Calculated properties

Crystal  Symmetry  System  Theory  Remark  Result
diamond cubic Si  Fd-3m  Ge on Si's site next to Pt on Si's site, net spin 0 μB at charge 0 and 1 μB at charge -1  HISS  the spin is unsure; the pair isn't bound at some charges; the carrier changes its orbital on the way; such barriers missed their lab check, and real ones can be far lower  Marcus electron-capture barrier, q = 0 0.06 eV
4H-SiC  P6₃mc  S atom occupying a C lattice site neighboring a native C interstitial, quasi-cubic (k) C site, total magnetic moment 1 μB for q = +3 and 0 μB for q = +2, metastable configuration for q = +2  HSE  the pair isn't bound at some charges; other motions may carry the capture; such barriers missed their lab check, and real ones can be far lower  Marcus electron-capture barrier, q = +3 1.05 eV